* CoPt<sub>5</sub> (P4/mmm): GGA-PBEsol net moment 0.46 μB per atom
* Co<sub>3</sub>RhNi<sub>2</sub> (P3m1): N12 net moment 1.08 μB per atom
* VSn2Se6 (C2/m), +3% uniaxial strain along [010], other dimensions held: HSE06+D3(BJ) (remark: doubtful: the k-mesh, or the interpolation on it, may be too coarse) net moment 0.13 μB per atom
* CuZnO2 (I41/amd): GGA-PBEsol net moment 0.14 μB per atom